orthorhombic TaMoWReSe8 [Pmm2, #25] was studied in rVV10, where its atomic volume equals 21 A^3/atom.
Within DFT (r2SCAN), the tetragonal BaMg2AuAg(100) surface [I4mm, #107] (6.7 Å thick) is found to have a D(E) averaged from about 0.2 eV below to about 0.2 eV above EF of 0.463 states/eV per atom.